{"compound": "Al1 N1", "system": "nitrogen–aluminum divacancy (V_N–V_Al), charge +3, spin 3/2, about Cs symmetry, nucleus: Al with 4 N at 1.87 to 1.89 Å, 1.89 Å from the atom with the most spin, mean of 2 alike, the lower in isotropic coupling's size of 2 such", "method": "DD-PBE0 on HSE06 geometries", "remark": "a state with opposed spins is lower; the ground state is unsure", "²⁷Al nuclear quadrupole coupling constant (NQCC) [MHz]": 3.24, "atomic spin population (Voronoi partitioning) [electrons]": 0.001}
{"compound": "α-Al2O3", "space_group": "R-3c, rhombohedral", "system": "Cr atom occupying an Al lattice site (Cr_Al), charge 0, spin 3/2, about C3 symmetry, nucleus: Al with 6 O at 1.85 to 1.97 Å, 2.8 Å from the atom with the most spin, mean of 3 alike", "method": "r²SCAN on HSE06 geometries", "²⁷Al nuclear quadrupole coupling constant (NQCC) [MHz]": 1.51, "atomic spin population (Voronoi partitioning) [electrons]": 0.002}